DFT results

Crystal  Space group  Case  Functional  Remark  A_iso(⁶⁹Ga) [MHz]  Ga-69 dipolar hyperfine constant A_dip (A∥ = A_iso + 2A_dip) [MHz]
gallium nitride  -  Ge_Ga-v_Ga, charge 0, spin 1, about C1 symmetry, nucleus: Ga with 4 N at 1.92 to 1.95 Å, 1.93 Å from the atom with the most spin  PBEsol on HSE06 geometries  the isotropic part lacks core polarization  -39.4  1.66
monoclinic gallium oxide  -  Oᵢ defect, charge -1, spin 1/2, about Ci symmetry, nucleus: Ga with 6 O at 1.87 to 2.11 Å, 3.43 Å from the atom with the most spin, mean of 2 alike  hybrid DFT (HSE06)  this charge is never the stable one; the isotropic part lacks core polarization  -18.2  0.87
InGaZnO4  P2/m  Li on Zn's site next to N on O's site, Ga and Zn ordered in rows, charge +1, spin 1/2, on the O site with 2 Ga and 2 Zn at a mean 2.03 Å, about C1 symmetry, nucleus: Ga with 4 O at 1.87 to 2.06 Å and 1 N at 2.10 Å, 2.1 Å from the atom with the most spin  PBEsol on HSE06 geometries  this charge is never the stable one; the isotropic part lacks core polarization  10.5  7.78
gallium arsenide  -  Cᵢ defect, charge +1, spin 1/2, about C2v symmetry, nucleus: Ga with 4 As at 2.44 to 2.45 Å, 7.33 Å from the atom with the most spin, mean of 4 alike  hybrid DFT (HSE06)  the isotropic part lacks core polarization  7.70  0.70